K₂NaCoC₆N₆ (No. 14) / r²SCAN / density-of-states mass of conduction electrons 22 m₀ / 300 K effective density of conduction-band states N_C 2.6e+21 per cm³ / energy distance from the lowest conduction band to the next 0.00 eV / effective mass of a hole (m*_h) 12 m₀ / density of states effective mass of holes 11 m₀ / N_V (300 K) 9.1e+20 per cm³
C₄H₅N₃BrCl (No. 2) / r2SCAN+rVV10 / density-of-states mass of conduction electrons 5.8 m₀ / 300 K effective density of conduction-band states N_C 3.5e+20 per cm³ / energy distance from the lowest conduction band to the next 0.24 eV / effective mass of a hole (m*_h) 1.7 m₀ / density of states effective mass of holes 3.0 m₀ / N_V (300 K) 1.3e+20 per cm³